Calculated properties

At the r²SCAN level, calcium rhodium platinum silicide (CaRhPtSi$_2$) (I$\bar{4}$m2, tetragonal) shows an absorption of a small sphere in water (400 to 700 nm) of 23 μm²/μm³ and an absorption of a small sphere in water (700 to 1350 nm) of 5.3 μm²/μm³. According to r²SCAN+rVV10, ZrSeS$_2$ (P2$_1$/m, monoclinic) has a gap slope with pressure of -36.7 meV/GPa, a theoretical gap slope with log volume of 1.29 eV, a theoretical least direct gap slope with log volume of 1.04 eV and a hydrostatic bulk modulus of 35.3 GPa.